DFT results

Formula & Space group & Case & Theory & Remark & Result \\
\hline
(10$\bar{1}$0) surface of LaCl$_{3}$ & - & reaction La* + 3 Cl* + dmpe(g) → La vacancy + LaCl3(dmpe)(g) (dmpe = 1,2-bis(dimethylphosphino)ethane) at a top La atom (originally bonded to 8 Cl), 1.96 nm² cell & ωB97M-V//r2SCAN+rVV10 & not checked against measurements & net reaction energy per atom removed 3.48 eV \\
Na at an Ru site in a-Ru$_{46}$W$_{28}$N$_{26}$ & - & mean over sites & DFT (r2SCAN) & not checked against measurements; a learned potential made the glass; the glass settled further at some sites; only 2 sites gave a value & ΔE$_{sub}$, reference: bulk Na, bulk Ru 1.35 eV \\
cubic yttrium(III) oxide & Ia$\bar{3}$ & calcium–zirconium complex (Ca$_\text{Y}$–Zr$_\text{Y}$), charge +1, spin 1/2, on the Y site with 6 O at a mean 2.28 Å and the Y site with 6 O at a mean 2.28 Å, about C1 symmetry, nucleus: Y with 6 O at 2.17 to 2.54 Å, 2.54 Å from the atom with the most spin & PBEsol on HSE06 geometries & - & integrated spin magnetization in the atom's Voronoi volume -0.002 electrons \\
zinc-blende ZnS & F$\bar{4}$3m & nitrogen at the sulfur position (N$_\text{S}$), net spin 1 μB at charge 0 and 0 μB at charge -1 & DFT (r2SCAN) & one vibration describes it poorly; one charge would lose its carrier to a band; from an extrapolated curve; such values missed their lab check & Huang–Rhys S of the final charge state 0 after a vertical transition at the geometry of charge state -1 15 \\
O vacancy complexed with added hydrogen near the interface of a SiO$_{2}$ film with its Si(001) substrate & - & 0.5 Å into the amorphous SiO2 from interface 1 & TASK & one site in one model; shallow levels aren't counted & energetically favored charge state with E$_{F}$ at the VBM of silicon 1 e; thermodynamically stable charge state for E$_{F}$ at the Si CBM -1 e \\
the gas-phase ligand exchange WO2Cl2 + SiH2Cl2 → WH(O)2Cl + SiHCl3 & - & - & ωB97M-V//ωB97X-D3(BJ) & not checked against measurements & reaction enthalpy ΔH$_{r}$ (298 K) 27.6 kJ mol⁻¹; Gibbs free energy of the products relative to the reactants at 100 °C and 1 bar 25.9 kJ mol⁻¹; Gibbs free energy of the products relative to the reactants at 200 °C and 1 bar 25.4 kJ mol⁻¹; Gibbs free energy of the products relative to the reactants at 300 °C and 1 bar 24.8 kJ mol⁻¹; Gibbs free energy of the products relative to the reactants at 400 °C and 1 bar 24.2 kJ mol⁻¹ \\
the aqueous cleavage of the Si-Si bond of SiF3-SiH3 (a cluster model of silicon) by NH2O⁻ & - & 3 further explicit waters, etchant at 1 mol/L, associative path & r2SCAN-D4/SMD//B3LYP-D4 & this method missed its lab check; the change with temperature is unreliable & common logarithm of the transition-state theory (TST) rate per bond per second in 1 molar etchant at 80 °C 5.8 \\
a-InGaZnO (In:Ga:Zn = 3:2:1) & - & In atom (bonded to 6 O; 3.54 Å from the defect) at an O vacancy holding one H (charge -1; as H on metal; the missing O was bonded to 1 In, 1 Ga and 2 Zn; nearest metals Ga at 1.8 Å, Zn at 1.8 Å, In at 2.4 Å, Zn at 2.4 Å and Ga at 2.6 Å) & LAK on r2SCAN geometries & such values missed their lab check, which had only other elements; a learned potential made the glass; it may ionize in a larger cell; metals trap two of the electrons, and in HSE06 such forms are almost never as stable as charge +1 & quadrupole coupling constant C_Q of ¹¹⁵In 110 MHz \\